We ran DFT (r2SCAN) on Rh5 Ti2 V1 [Pbam, orthorhombic] and found that its resistivity times mean free path along worst axis is 20.9 ×10⁻¹⁶ Ω m².

We ran DFT (r2SCAN) on Fe1 Mn2 [I4/mmm, tetragonal] and found that its mean interband ε2 from 800 to 2500 nm is 41.

We ran DFT (r2SCAN) on Ge2 La3 Zn2 [Immm, orthorhombic] and found that its plasma frequency is 1.92 eV, its rms Fermi velocity is 2.99 ×10⁵ m/s, its resistivity times mean free path is 45.1 ×10⁻¹⁶ Ω m², its lowest plasma frequency is 0.81 eV, its highest plasma frequency is 2.91 eV and its resistivity times mean free path along best axis is 20.5 ×10⁻¹⁶ Ω m².

When Br6 Cs2 Na1 U1 [Fm-3m, cubic] is calculated with hybrid DFT (HSE06), the sizes of the largest moments within atomic spheres (U) is 2.77 μB.

When Ag1 Mg3 Pt2 Y3 [P-62m, hexagonal] is calculated with DFT (r2SCAN), the field gradient Vzz (Y) is 4.85 ×10²¹ V/m², the field gradient's asymmetry (Y) is 0.37, the field gradient Vzz (Mg) is 0.28 ×10²¹ V/m², the field gradient's asymmetry (Mg) is 0.61, the quadrupole coupling size (Mg) is 1.34 MHz and the highest NQR line (Mg) is 0.378 MHz.

When Ag2 Ir1 La8 [C2/m, monoclinic] is calculated with DFT (r2SCAN), the formation energy is -0.26 eV per atom.

When As1 N1 Sr4 Te1 [Cmcm, orthorhombic] is calculated with r2SCAN+rVV10, the electron mass (along a) is 0.27 m_e, the electron mass (along c) is 0.27 m_e and the electron mass (along b) is 0.86 m_e.

When La5Sn2 [C2/c] is calculated with DFT (r2SCAN), the mean Bader basin volume (La) is 30.9 Å³ and the mean Bader basin volume (Sn) is 40.9 Å³.

When Ca1 Mg1 Pt1 Sn1 [Amm2, orthorhombic] is calculated with DFT (r2SCAN), the width of hyperbolic range is 0.00 eV and the mean interband ε2 from 800 to 2500 nm is 31.

We ran DFT (r2SCAN) on Ir5 La1 Si2 [Immm, orthorhombic] and found that its states at Fermi level with spin-orbit coupling is 0.67 per eV per atom and its cohesive energy with spin-orbit coupling is 6.36 eV/atom.

When Bi4 Fe5 La1 O15 [P1, triclinic] is calculated with r2SCAN+U shifted to the HSE06 gap, the refractive index at 589 nm (at 35° from b) is 2.49, the refractive index at 589 nm (at 37° from a) is 2.59 and the refractive index at 589 nm (at 38° from c) is 2.60.

We ran DFT (r2SCAN) on the 99Ru Mössbauer parameters of Pt12 Rh3 Ru1 [P4/mmm, tetragonal] and found that its isomer shift against Ru metal (Ru) is -0.39 mm/s, its quadrupole coupling (Ru) is 0.08 mm/s, its field gradient Vzz (Ru) is 1.05 ×10²¹ V/m² and its field gradient's asymmetry (Ru) is 0.60.